Calculated properties

When the gas-phase protolysis Ir(MeCp)(chd) + CH3OH → Ir(CH3O)(chd) + MeCpH (MeCpH: 1-methylcyclopentadiene, chd: 1,3-cyclohexadiene) is calculated with transition-state theory with Eckart tunneling on ωB97M-V//ωB97X-D3(BJ) (remark: this method missed its lab check on rates), the log₁₀ of the rate coefficient in cm³ molecule⁻¹ s⁻¹ at 100 °C in the high-pressure limit is -35.4, the log₁₀ of the rate coefficient in cm³ molecule⁻¹ s⁻¹ at 200 °C in the high-pressure limit is -31.0, the log₁₀ of the rate coefficient in cm³ molecule⁻¹ s⁻¹ at 300 °C in the high-pressure limit is -28.1 and the log₁₀ of the rate coefficient in cm³ molecule⁻¹ s⁻¹ at 400 °C in the high-pressure limit is -26.0. When the gas-phase protolysis RhCl3 + N2H4 → Rh(NH2NH)Cl2 + HCl is calculated with transition-state theory with Eckart tunneling on PBE0-D3(BJ)//ωB97X-D3(BJ) (remark: the same calculation in ωB97M-V missed its lab check on rates; in ωB97M-V at 300 °C it's limited by collisions, so only an upper bound; a ground state's spin is unsure; overstated, as the saddle lies below the reactants), the log₁₀ of the rate coefficient in cm³ molecule⁻¹ s⁻¹ at 100 °C in the high-pressure limit is -9.4, the log₁₀ of the rate coefficient in cm³ molecule⁻¹ s⁻¹ at 200 °C in the high-pressure limit is -9.3, the log₁₀ of the rate coefficient in cm³ molecule⁻¹ s⁻¹ at 300 °C in the high-pressure limit is -9.3 and the log₁₀ of the rate coefficient in cm³ molecule⁻¹ s⁻¹ at 400 °C in the high-pressure limit is -9.2. When the protolytic ligand substitution of RhCl(CO)₂(g) with (CH₃)₂NNH₂(g) that produces Rh(CH₃N(CH₃)NH)(CO)₂(g) and releases HCl(g) is calculated with transition-state theory with Eckart tunneling on PBE0-D3(BJ)//ωB97X-D3(BJ) (remark: the same calculation in ωB97M-V missed its lab check on rates; overstated, as the saddle lies below the reactants; the pair may be trapped as a complex), the log₁₀ of the rate coefficient in cm³ molecule⁻¹ s⁻¹ at 100 °C in the high-pressure limit is -10.0, the log₁₀ of the rate coefficient in cm³ molecule⁻¹ s⁻¹ at 200 °C in the high-pressure limit is -10.9, the log₁₀ of the rate coefficient in cm³ molecule⁻¹ s⁻¹ at 300 °C in the high-pressure limit is -11.8 and the log₁₀ of the rate coefficient in cm³ molecule⁻¹ s⁻¹ at 400 °C in the high-pressure limit is -12.4. When the oxidative addition PtCl₂(CO)(g) + CH₃OH(g) → PtH(CH₃O)Cl₂(CO)(g) is calculated with transition-state theory with Eckart tunneling on ωB97M-V//ωB97X-D3(BJ) (remark: this method missed its lab check on rates; may be far slower at low pressure; the pair may be trapped as a complex), the log₁₀ of the rate coefficient in cm³ molecule⁻¹ s⁻¹ at 100 °C in the high-pressure limit is -25.7, the log₁₀ of the rate coefficient in cm³ molecule⁻¹ s⁻¹ at 200 °C in the high-pressure limit is -23.3, the log₁₀ of the rate coefficient in cm³ molecule⁻¹ s⁻¹ at 300 °C in the high-pressure limit is -21.7 and the log₁₀ of the rate coefficient in cm³ molecule⁻¹ s⁻¹ at 400 °C in the high-pressure limit is -20.5. We ran transition-state theory with Eckart tunneling on PBE0-D3(BJ)//ωB97X-D3(BJ) on the gas-phase abstraction Si(CH3)3(N(CH3)2) + CH3 → Si(CH3)3(N(CH2)(CH3)) + CH4 and found that its log₁₀ of the rate coefficient in cm³ molecule⁻¹ s⁻¹ at 100 °C in the high-pressure limit is -14.9, its log₁₀ of the rate coefficient in cm³ molecule⁻¹ s⁻¹ at 200 °C in the high-pressure limit is -14.5, its log₁₀ of the rate coefficient in cm³ molecule⁻¹ s⁻¹ at 300 °C in the high-pressure limit is -14.2 and its log₁₀ of the rate coefficient in cm³ molecule⁻¹ s⁻¹ at 400 °C in the high-pressure limit is -13.9. We ran transition-state theory with Eckart tunneling on ωB97M-V//ωB97X-D3(BJ) on the gas-phase oxygen transfer CoCp(CO) + N2O → CoOCp(CO) + N2 (remark: this method missed its lab check on rates; part of the path wasn't followed, so the barrier may be higher) and found that its log₁₀ of the rate coefficient in cm³ molecule⁻¹ s⁻¹ at 100 °C in the high-pressure limit is -25.9, its log₁₀ of the rate coefficient in cm³ molecule⁻¹ s⁻¹ at 200 °C in the high-pressure limit is -23.3, its log₁₀ of the rate coefficient in cm³ molecule⁻¹ s⁻¹ at 300 °C in the high-pressure limit is -21.6 and its log₁₀ of the rate coefficient in cm³ molecule⁻¹ s⁻¹ at 400 °C in the high-pressure limit is -20.4. We ran transition-state theory with Eckart tunneling on PBE0-D3(BJ)//ωB97X-D3(BJ) on the gas-phase protolysis SiH2Cl2 + H2O2 → SiHCl2OOH + H2 (remark: the same calculation in ωB97M-V missed its lab check on rates) and found that its log₁₀ of the rate coefficient in cm³ molecule⁻¹ s⁻¹ at 100 °C in the high-pressure limit is -30.8, its log₁₀ of the rate coefficient in cm³ molecule⁻¹ s⁻¹ at 200 °C in the high-pressure limit is -27.4, its log₁₀ of the rate coefficient in cm³ molecule⁻¹ s⁻¹ at 300 °C in the high-pressure limit is -25.1 and its log₁₀ of the rate coefficient in cm³ molecule⁻¹ s⁻¹ at 400 °C in the high-pressure limit is -23.5. When the gas-phase ligand exchange Ir(EtCp)(cod) + Al(CH3)3 → Ir(CH3)(cod) + Al(EtCp)(CH3)2 (cod: 1,5-cyclooctadiene) is calculated with transition-state theory with Eckart tunneling on PBE0-D3(BJ)//ωB97X-D3(BJ) (remark: not checked against measurements), the log₁₀ of the rate coefficient in cm³ molecule⁻¹ s⁻¹ at 100 °C in the high-pressure limit is -32.7, the log₁₀ of the rate coefficient in cm³ molecule⁻¹ s⁻¹ at 200 °C in the high-pressure limit is -27.5, the log₁₀ of the rate coefficient in cm³ molecule⁻¹ s⁻¹ at 300 °C in the high-pressure limit is -25.1 and the log₁₀ of the rate coefficient in cm³ molecule⁻¹ s⁻¹ at 400 °C in the high-pressure limit is -23.6. We ran transition-state theory with Eckart tunneling on r2SCAN-D4//ωB97X-D3(BJ) on the gas-phase reaction Si(CH3)3(N(CH3)2) + Si(NH2)4 → Si(CH3)3(NHSi(NH2)3) + HN(CH3)2 (second reactant: a molecular model of an amino group; surface modeled: silicon nitride) (remark: not checked against measurements) and found that its log₁₀ of the rate coefficient in cm³ molecule⁻¹ s⁻¹ at 100 °C in the high-pressure limit is -33.2, its log₁₀ of the rate coefficient in cm³ molecule⁻¹ s⁻¹ at 200 °C in the high-pressure limit is -29.6, its log₁₀ of the rate coefficient in cm³ molecule⁻¹ s⁻¹ at 300 °C in the high-pressure limit is -27.2 and its log₁₀ of the rate coefficient in cm³ molecule⁻¹ s⁻¹ at 400 °C in the high-pressure limit is -25.6. We ran transition-state theory with Eckart tunneling on CCSD(T)//ωB97X-D3(BJ) on gas-phase ligand exchange between MoO₂Cl₂ and SiH(CH₃)₃ to form MoH(O)₂Cl and SiCl(CH₃)₃ (remark: not checked against measurements; its basis overbinds saddles with such heavy atoms, so the barrier is probably too low) and found that its log₁₀ of the rate coefficient in cm³ molecule⁻¹ s⁻¹ at 100 °C in the high-pressure limit is -26.1, its log₁₀ of the rate coefficient in cm³ molecule⁻¹ s⁻¹ at 200 °C in the high-pressure limit is -23.7, its log₁₀ of the rate coefficient in cm³ molecule⁻¹ s⁻¹ at 300 °C in the high-pressure limit is -22.2 and its log₁₀ of the rate coefficient in cm³ molecule⁻¹ s⁻¹ at 400 °C in the high-pressure limit is -21.1. We ran transition-state theory with Eckart tunneling on PBE0-D3(BJ)//ωB97X-D3(BJ) on the gas-phase ligand exchange Nb((CH3)3CN)(N(CH3)2)3 + AlH3 → NbH((CH3)3CN)(N(CH3)2)2 + AlH2(N(CH3)2) (remark: not checked against measurements; in ωB97M-V at 300 °C it's limited by collisions, so only an upper bound; overstated, as the saddle lies below the reactants; the pair may be trapped as a complex) and found that its log₁₀ of the rate coefficient in cm³ molecule⁻¹ s⁻¹ at 100 °C in the high-pressure limit is -9.4, its log₁₀ of the rate coefficient in cm³ molecule⁻¹ s⁻¹ at 200 °C in the high-pressure limit is -9.3, its log₁₀ of the rate coefficient in cm³ molecule⁻¹ s⁻¹ at 300 °C in the high-pressure limit is -9.3 and its log₁₀ of the rate coefficient in cm³ molecule⁻¹ s⁻¹ at 400 °C in the high-pressure limit is -9.2. When gas-phase ligand exchange between SiH₂I₂ and BH₃ to form SiH₃I and BH₂I is calculated with transition-state theory with Eckart tunneling on PW6B95-D3(BJ)//ωB97X-D3(BJ) (remark: not checked against measurements), the log₁₀ of the rate coefficient in cm³ molecule⁻¹ s⁻¹ at 100 °C in the high-pressure limit is -17.4, the log₁₀ of the rate coefficient in cm³ molecule⁻¹ s⁻¹ at 200 °C in the high-pressure limit is -16.5, the log₁₀ of the rate coefficient in cm³ molecule⁻¹ s⁻¹ at 300 °C in the high-pressure limit is -16.0 and the log₁₀ of the rate coefficient in cm³ molecule⁻¹ s⁻¹ at 400 °C in the high-pressure limit is -15.5. When WOCl₄ + SiH₄ → WO(SiH₃)Cl₃ + HCl (silylation, gas phase) is calculated with transition-state theory with Eckart tunneling on PW6B95-D3(BJ)//ωB97X-D3(BJ) (ωB97X-V for some structures) (remark: not checked against measurements), the log₁₀ of the rate coefficient in cm³ molecule⁻¹ s⁻¹ at 100 °C in the high-pressure limit is -30.8, the log₁₀ of the rate coefficient in cm³ molecule⁻¹ s⁻¹ at 200 °C in the high-pressure limit is -27.0, the log₁₀ of the rate coefficient in cm³ molecule⁻¹ s⁻¹ at 300 °C in the high-pressure limit is -24.4 and the log₁₀ of the rate coefficient in cm³ molecule⁻¹ s⁻¹ at 400 °C in the high-pressure limit is -22.6. We ran transition-state theory with Eckart tunneling on PW6B95-D3(BJ)//ωB97X-D3(BJ) (ωB97X-V for some structures) on gas-phase ligand exchange between WOCl₄ and AlH₃ to form WH(O)Cl₃ and AlH₂Cl (remark: not checked against measurements; in ωB97M-V at 300 °C it's limited by collisions, so only an upper bound; overstated, as the saddle lies below the reactants) and found that its log₁₀ of the rate coefficient in cm³ molecule⁻¹ s⁻¹ at 100 °C in the high-pressure limit is -9.4, its log₁₀ of the rate coefficient in cm³ molecule⁻¹ s⁻¹ at 200 °C in the high-pressure limit is -9.3, its log₁₀ of the rate coefficient in cm³ molecule⁻¹ s⁻¹ at 300 °C in the high-pressure limit is -9.3 and its log₁₀ of the rate coefficient in cm³ molecule⁻¹ s⁻¹ at 400 °C in the high-pressure limit is -9.3. When the gas-phase addition pathway from MoOF₄ + H₂ to MoH(OH)F₄ is calculated with transition-state theory with Eckart tunneling on ωB97M-V//ωB97X-D3(BJ) (remark: not checked against measurements; may be far slower at low pressure), the log₁₀ of the rate coefficient in cm³ molecule⁻¹ s⁻¹ at 100 °C in the high-pressure limit is -43.0, the log₁₀ of the rate coefficient in cm³ molecule⁻¹ s⁻¹ at 200 °C in the high-pressure limit is -36.6, the log₁₀ of the rate coefficient in cm³ molecule⁻¹ s⁻¹ at 300 °C in the high-pressure limit is -32.3 and the log₁₀ of the rate coefficient in cm³ molecule⁻¹ s⁻¹ at 400 °C in the high-pressure limit is -29.2. When the gas-phase reaction Al(CH3)3 + cyclo[OSiH2OSiH2] → Al(OSiH2OSiH2CH3)(CH3)2 (second reactant: a molecular model of a siloxane ring of two Si; surface modeled: silica) is calculated with transition-state theory with Eckart tunneling on ωB97M-V//ωB97X-D3(BJ) (remark: not checked against measurements; overstated, as the saddle lies below the reactants), the log₁₀ of the rate coefficient in cm³ molecule⁻¹ s⁻¹ at 100 °C in the high-pressure limit is -9.5, the log₁₀ of the rate coefficient in cm³ molecule⁻¹ s⁻¹ at 200 °C in the high-pressure limit is -9.6, the log₁₀ of the rate coefficient in cm³ molecule⁻¹ s⁻¹ at 300 °C in the high-pressure limit is -10.1 and the log₁₀ of the rate coefficient in cm³ molecule⁻¹ s⁻¹ at 400 °C in the high-pressure limit is -10.6.